Simulation summary

DFT (PBE) predicts that a 2D slab of As2SeS2 has an EA of 3.72 eV.
DFT (PBE) gives a 2D slab of Bi2In2Se3TeS2 (remark: doubtful) an EA of 4.71 eV.
revTPSS gives a 2D slab of HfSnN2Cl2 (remark: doubtful) an EA of 4.76 eV.
DFT (PBE) predicts that a 2D slab of SbScSeTe2 (remark: doubtful) has an EA of 3.58 eV.
LAK gives a sheet of WMoS4 (+1% uniaxial strain along a shortest lattice vector) an EA of 4.11 eV.
HSE06 hybrid DFT predicts that a sheet of MnBr2 has an EA of 3.09 eV.
DFT (PBE) predicts that a 2D slab of bismuth telluride (Bi2Te3) (strained +2.25% along both in-plane axes) has an EA of 4.80 eV.
HSE06 hybrid DFT predicts that a 2D slab of molybdenum disulfide (MoS2) (strained +1% along both in-plane axes) has an EA of 4.19 eV.
DFT-LDA predicts that a 2D slab of SnGeSeTe (uniaxial Δa/a_0 = +1%, with a the shortest lattice vector) (remark: doubtful) has an EA of 4.34 eV.
DFT (PBE) gives a 2D slab of Bi2Te2S an EA of 4.51 eV.
HSE06 hybrid DFT gives a sheet of MgZnAsCl (+1% biaxial strain in its plane) (remark: doubtful) an EA of 3.63 eV.
DFT (PBE) gives a 2D slab of WMoSe4 (strained +3% along both in-plane axes) an EA of 4.18 eV.
rSCAN predicts that a 2D slab of gallium telluride (GaTe) has an EA of 3.78 eV.
BLYP predicts that a 2D slab of Zr2PtSe6 (constrained to the HfZr2Se6 lattice) has an EA of 4.48 eV.
DFT (PBEsol) gives a 2D slab of Mo2SeS3 (remark: doubtful) an EA of 3.78 eV.
HSE06@PBE predicts that a 2D slab of Bi5SbSeTe8 (strained -2% along both in-plane axes) has an EA of 4.05 eV.